{"compound": "adsorbed 4-atom Nb cluster on hydroxylated monoclinic-phase HfO2(-111) carrying 2.3 terminal and 2.3 bridging OH per nm²", "system": "before reaction with the surface", "method": "r2SCAN+rVV10", "remark": "this method missed its lab check; rests on an intact structure that is metastable against reacting with the surface", "ΔE(upright or heaped − flat-lying) [eV]": 0.55}
{"compound": "alpha-quartz germanium dioxide", "space_group": "P3121, No. 152", "system": "nitrogen on the oxygen site paired with nitrogen on the oxygen site, charge -1, spin 1/2, about C1 symmetry, nucleus: N with 2 Ge at 1.81 Å, part of the defect and with the most spin", "method": "r2SCAN on HSE06 geometries", "remark": "this charge is never the stable one; in a test radical the isotropic part was over 25% off the all-electron value", "a_iso(¹⁴N) [MHz]": 52.1, "¹⁴N anisotropic hyperfine constant b (A∥ = a + 2b) [MHz]": 39.0}
{"compound": "gas-phase reaction SiClF(CH3)2 + HF → SiClF2CH3 + CH4", "method": "PW6B95-D3(BJ)//ωB97X-D3(BJ)", "enthalpy of reaction at 298 K [kJ/mol]": -146.0}
{"compound": "ordered Hf0.5Zr0.5O2", "space_group": "Pc, No. 7", "system": "carbon on the oxygen site paired with magnesium on the hafnium site, polar orthorhombic phase, Hf and Zr in alternate (001) planes, charge -1, spin 1/2, on the O site with 2 Hf and 1 Zr at a mean 2.11 Å, about C1 symmetry, nucleus: Zr with 7 O at 2.02 to 2.28 Å and 1 C at 2.54 Å, 2.54 Å from the atom with the most spin", "method": "DD-PBE0 on HSE06 geometries", "remark": "the isotropic part is numerically unsure by about 3 MHz; the isotropic part lacks core polarization", "isotropic ⁹¹Zr HFCC [MHz]": 8.86}
{"compound": "post-reaction complex of the gas-phase protolysis Sn(N(CH3)2)4 + CH3OH → Sn(N(CH3)2)3(CH3O) + HN(CH3)2", "system": "S = 0", "method": "ωB97X-D3(BJ)", "distance between the H and N atoms that become bonded in the reaction [angstrom]": 1.02, "hydrogen-nitrogen bond order from Mayer analysis for the bond that the reaction forms": 0.94}
{"compound": "(2×1)-reconstructed Si(100) surface with each dimer atom capped by one H", "system": "Ni atom (in C8H18N2Ni; bonded to H and 2 N, and to 2 Si of the surface) of the adsorbed product of the step Si-H* + Ni(iPr-amd)2 → Si-Ni(iPr-amd)* + HiPr-amd (iPr-amd = N,N'-diisopropylacetamidinato), at a coverage of 0.85/nm²", "method": "r2SCAN ΔSCF on r2SCAN+rVV10 geometries", "remark": "its lab check passed, but had no case like this; its calibration, in a metal, may not carry over; the product may have lower forms; less sure for a transition metal in a compound", "E_B(Ni 2p3/2) (adsorbate-free surface E_vac = 0, calibrated to one experimental line) [eV]": 857.81}
{"compound": "amorphous Ga-Zn oxide (Ga:Zn = 1:1)", "system": "O atom (bonded to 1 Ga and 2 Zn; 3.47 Å from the defect) at interstitial H (charge -1; as a hydroxyl; nearest metals Ga at 2.5 Å, Ga at 2.6 Å, Zn at 2.6 Å, Zn at 2.9 Å and Zn at 3.4 Å)", "method": "LAK on r2SCAN geometries", "remark": "such values missed their lab check; a learned potential made the glass; metals trap two of the electrons; includes a lasting rearrangement of the glass", "oxygen-17 quadrupolar coupling C_Q [MHz]": 3.78}
{"compound": "reaction NH3* + Br* → NH2* + HBr* on the W(110) surface", "method": "harmonic transition-state theory on r2SCAN+rVV10//rev-vdW-DF2", "remark": "the same calculation in rev-vdW-DF2 missed its lab check on barriers; a lower path, on which other bonds change too, may exist", "log10(k_f/s⁻¹) at 200 °C, per site at unit coverages": -7.2, "log10(k_f/s⁻¹) at 300 °C, per site at unit coverages": -3.8, "log10(k_f/s⁻¹) at 400 °C, per site at unit coverages": -1.4, "log10 of the reverse reaction rate per site in s⁻¹ at unit coverages and 300 °C": 10.6}
{"compound": "tetragonal (P42/nmc) phase of Hf0.5Zr0.5O2 with cation-site Y on 3.12% of cation sites and anion-site F on 1.56% of anion sites", "system": "fully relaxed Zr16Hf15YO63F supercell, one special quasi-random structure", "method": "DFT (r2SCAN)", "remark": "not checked against measurements", "shortest pseudocubic lattice parameter [angstrom]": 5.086, "median of the three pseudocubic lattice parameters [angstrom]": 5.088, "longest edge of the pseudocubic cell [angstrom]": 5.223}
{"compound": "freestanding (001)-oriented film of θ-phase Al2O3 (C2/m, 6 cation layers thick)", "system": "(2×1) cell, 1 groups of 3 O, each group replaced by 2 N, on each face per 34 Å² cell, indexed on a 11.8 × 2.9 × 5.6 Å cell", "method": "r2SCAN+rVV10", "remark": "not checked against measurements", "surface stress along the 5.81 Å cell edge (tensile positive) [N/m]": -2.46, "diagonal component of the surface stress tensor perpendicular to the 5.81 Å lattice vector (tension taken as positive) [N/m]": 9.12, "absolute shear surface stress along the 5.81 Å lattice vector [N/m]": 0.22}
{"compound": "amorphous indium gallium zinc oxide with an atomic ratio of In:Ga:Zn = 2:3:1", "system": "Ga atom (neighbours O at 1.80, 1.87, 1.87 and 1.91 Å; nearest metal Ga at 3.13 Å), quenched sample no. 4, free of defects", "method": "HSE06 ΔSCF on r2SCAN geometries", "remark": "not checked against measurements; a learned potential made the glass", "Ga 2p BE shift vs. mean Ga BE of the defect-free film [eV]": 0.39}
{"compound": "WSi2 (tungsten disilicide)", "space_group": "I4/mmm, No. 139", "system": "0.2 atomic percent excess tungsten", "method": "PBEsol + transition-state theory with r2SCAN vibrations", "remark": "the same calculation in r2SCAN missed its lab check on diffusion in compounds; a lower path may exist; may not be converged with the cell's size", "E_a of W net-transport diffusivity (not tracer) at 300 °C, ∥ c [eV]": 3.16, "log10 of the mass-transport (non-tracer) diffusion coefficient of W along the c axis in cm²/s at 100 °C": -46.6, "log10 of the mass-transport (non-tracer) diffusion coefficient of W along the c axis in cm²/s at 300 °C": -31.6, "log10 of the mass-transport (non-tracer) diffusion coefficient of W along the c axis in cm²/s at 400 °C": -27.5}
{"compound": "AlN (aluminum nitride)", "system": "calcium on the aluminum site paired with scandium on the aluminum site, charge +1, spin 1, about Cs symmetry, nucleus: N with 4 Al at 1.85 to 1.90 Å, 2.8 Å from the atom with the most spin, mean of 2 alike", "method": "DD-PBE0 on HSE06 geometries", "a_iso(¹⁴N) [MHz]": 1.64, "¹⁴N anisotropic hyperfine constant b (A∥ = a + 2b) [MHz]": 1.65, "quadrupolar coupling constant C_Q for nitrogen-14 [MHz]": 0.15, "Voronoi atomic spin population ρ [electrons]": 0.057}
{"compound": "bilayer of α-In2Se3-type Al2Te3 (fourfold side up) on α-In2Se3-type Al2Te3 (fourfold side down) in AbBcA CaBbC stacking", "system": "stacking listed bottom to top, anions in uppercase", "method": "DFT (LDA)", "remark": "not checked against measurements", "relative energy with respect to AbBcA BcAaB stacking [meV per unit cell]": 20.43, "spacing of the atomic planes bounding the van der Waals gap [angstrom]": 3.314, "rigid-layer shear mode frequency [1/cm]": 11.4, "rigid-layer breathing mode frequency [1/cm]": 21.7}
{"compound": "amorphous sp²-bonded BN", "system": "reaction B-N + H2S → B-SH + H-N of one molecule with one B-N bond, mean over 3 typical bonds", "method": "rev-vdW-DF2 on r2SCAN+rVV10 geometries", "remark": "barely checked against measurements; the glass is a bond-switching model; probably about 0.2 eV too low, to judge by coupled cluster on molecules; at some sites the attacked bond doesn't fully break; at some sites a higher saddle may lie on the way", "energy of the activated complex relative to the free gas and the bare glass [eV]": 1.94, "energy barrier relative to the most stable pre-reaction complex at the bond [eV]": 2.13}
{"compound": "adsorbed Si2H6 on iPr-amd-precovered (1.3 nm⁻²) Ni/Si-terminated NiSi(111)", "system": "1.54 nm² cell, iPr-amd: N,N'-diisopropylacetamidinate", "method": "r2SCAN+rVV10//rev-vdW-DF2", "remark": "the same calculation in rev-vdW-DF2 missed its lab check on clean surfaces; an adsorbed state may be short-lived; the clean surface's cell may differ in width; it binds differently on the clean surface", "E_ads − E_ads(clean surface), positive if weaker [eV]": 0.16}
{"compound": "monoclinic zirconia", "system": "nitrogen on the oxygen site paired with nitrogen on the oxygen site, charge -1, spin 1/2, on the O site with 4 Zr at a mean 2.21 Å and the O site with 4 Zr at a mean 2.21 Å, about Ci symmetry, nucleus: Zr with 6 O at 2.05 to 2.30 Å and 1 N at 2.18 Å, 2.18 Å from the atom with the most spin, mean of 2 alike", "method": "hybrid DFT (HSE06)", "remark": "this charge is never the stable one; the isotropic part is numerically unsure by about 3 MHz; the isotropic part lacks core polarization", "A(⁹¹Zr) principal value (smallest in magnitude) [MHz]": -7.68, "⁹¹Zr hyperfine interaction tensor eigenvalue of second-largest magnitude [MHz]": -8.79, "⁹¹Zr principal hyperfine coupling constant of largest magnitude [MHz]": -16.2}
{"compound": "fourth transition state in the aqueous cleavage of the Si-O bond of Si(OSiH3)2(O⁻)-OSiH3 (a cluster model of SiO2 in an alkali) by water (helped by H3PO4)", "system": "3 further explicit waters, etchant at 1 mol/L, associative path; at this point: Si-O breaks", "method": "B3LYP-D4/C-PCM", "Si(central)–O(leaving) bond length [angstrom]": 2.219, "absolute value of the imaginary frequency [1/cm]": 87}
{"compound": "the product complex of the gas-phase protolysis Ru(Me-amd)2(CO)2 + HI → Ru(Me-amd)I(CO)2 + HMe-amd", "system": "singlet; HMe-amd: N,N'-dimethylacetamidine, Me-amd: N,N'-dimethylacetamidinate", "method": "r2SCAN-D4//ωB97X-D3(BJ)", "remark": "not checked against measurements", "enthalpy at 298 K with respect to the infinitely separated reactants [kJ/mol]": -145.5}
{"compound": "Ge(100)-2×1 with both atoms of every dimer capped by a single H", "system": "reaction Ge-H* + InMe3 → Ge-Me* + InHMe2 (ligand's swap with surface hydrogen), cell cross-section 1.28 nm² parallel to the surface", "method": "transition-state theory on HSE06-D3(BJ)//r2SCAN+rVV10", "remark": "not checked against measurements", "log10 of the rate constant in s⁻¹ from the adsorbed state at 300 °C": 1.3, "log10 of the rate constant in s⁻¹ from the adsorbed state at 400 °C": 3.0}
{"compound": "RuTi", "space_group": "Pm-3m, No. 221", "system": "rhodium on the ruthenium site", "method": "DFT (r2SCAN)", "QTAIM atomic charge q(Rh) [e]": -1.49, "μ(Rh) [μB]": 0, "Ω_rel [Å3]": 0.1, "closest Rh-Ti contact [angstrom]": 2.68, "closest Rh-Ru contact [angstrom]": 3.06}
{"compound": "β-Si3N4(0001) with 6.0 NH2 and 6.0 NH per nm²", "system": "etch step (*N)Si(OH)3 + H2O(g) → *NH + Si(OH)4(g) (H2O breaking the last Si-N back bond, with a neighbouring group of the surface as the proton's relay; once the site has reacted with 2 H2O), 1.50 nm² cell", "method": "r2SCAN+rVV10", "theoretical thin-slab energy gap before the reaction step, taking surface states into account [eV]": 3.97, "theoretical band gap E_g of the thin slab after reaction (surface states included, any gas-phase product removed) [eV]": 3.73}
{"compound": "amorphous indium gallium zinc oxide with an atomic ratio of In:Ga:Zn = 2:1:3", "system": "O atom (bonded to 2 In and 2 Zn at 1.96 to 2.31 Å), quenched sample no. 7, free of defects", "method": "DFT (r2SCAN)", "remark": "such values missed their lab check; a learned potential made the glass", "oxygen-17 quadrupolar coupling C_Q [MHz]": 1.46, "η_Q": 0.35}
{"compound": "amorphous MoN with one added Na atom", "system": "atom relaxed after insertion at the largest voids, unweighted mean over sites", "method": "RPBE on r2SCAN geometries", "remark": "not checked against measurements; a learned potential made the glass; the glass settled further at some sites", "incorporation energy with respect to bulk Na [eV]": 0.45}